DFT results

| compound | space group | case | method | longitudinal elastic constant cl (input to AMSET) [GPa] |
|---|---|---|---|---|
| Mg3CdSb8 | C222 | temperature: 900, bands: hse06, carriers: electrons, doping: 19 | strained cells' stresses (r2SCAN+rVV10) | 54 |
| NaPb₄LaSe₆ | I4₁/amd | temperature: 600, bands: hse06, carriers: holes, doping: 19 | strained cells' stresses (r2SCAN) | 78 |